{"formula": "Au_6/1T-SnS2 (monolayer)", "case": "energetically preferred 3D or upright adsorption geometry", "xc": "r²SCAN+rVV10", "min. d(Au–Au), intracluster [Å]": 2.63, "shortest distance to a surface S atom [Å]": 2.32, "net Bader charge of the cluster [e]": 0.51, "total Hirshfeld spin moment of the cluster [μB]": 0.0, "E_adh (vs. isolated cluster at its as-adsorbed geometry, positive if bound) [eV]": 4.58}
{"formula": "2-atom Au cluster on TiN(111) capped by 1 ML F occupying the N sites of the following layer", "case": "energetically preferred 3D or upright adsorption geometry", "xc": "r²SCAN+rVV10", "remark": "an idealized termination", "min. d(Au–Au), intracluster [Å]": 2.46, "shortest distance to a surface F atom [Å]": 2.33, "net Bader charge of the cluster [e]": -0.01, "total Hirshfeld spin moment of the cluster [μB]": 0.0, "E_adh (vs. isolated cluster at its as-adsorbed geometry, positive if bound) [eV]": 0.51}